Cs2KIrO6 (Fm-3m) | r2SCAN | formation energy from the elements: -1.13 eV per atom
RuNi3Si8 (Pm-3m, no. 221) | MACE-MPA-0 (machine-learned potential) | lowest optical-branch frequency at the BZ center (negative for an imaginary mode): 109.3 cm^-1
Sc2SbTe (R-3m, no. 166) | HSE06 | formation energy from the elements: -1.23 eV per atom
Zn3STe2 (Cmc2_1, no. 36) | PBEsol | electron effective mass m*: 0.11 m0
Li4Cl3Br (Pm-3m, no. 221), +2.4% equibiaxial strain in (001) | WC | lowest optical-branch frequency at the BZ center (negative for an imaginary mode): 83.97 cm^-1
RbMgSbCl6 (P312) | PBEsol | static dielectric constant: 8.6
fluorite-type SnO2 (Fm-3m) | SevenNet-0 (machine-learned potential) | formation energy from the elements: -1.45 eV per atom [lab value: SnO2 (rutile, P42/mnm): formation enthalpy = -138.8 kcal/mol]
IrCuAl4 (I422, no. 97) | r2SCAN | room-temperature resistivity: 19.1 μΩ cm
CsNO3 (Pmmn, no. 59), +2% equibiaxial strain in (100) | r2SCAN | distance from N to its farthest first-shell neighbor: 1.258 Å | out-of-plane strain normal to (100): -1.366 %
BaLa2SnO6 (R3, no. 146), uniaxially strained by +3% along [0001] | PBEsol (remark: without LO-TO splitting) | ω_max(Γ): 553 cm^-1
Ag4CdN2 (R-3m, no. 166) | r2SCAN | formation energy from the elements: 0.88 eV per atom
Ba4P2O (Cmce, no. 64), -0.5% equibiaxial strain in (001) | r2SCAN | lattice constant a: 7.134 Å | lattice parameter b: 16.55 Å | c-axis length: 7.531 Å | ρ: 4.687 g cm⁻³ | mean NN distance: 2.874 Å | shortest O–neighbor distance in the first coordination shell: 2.611 Å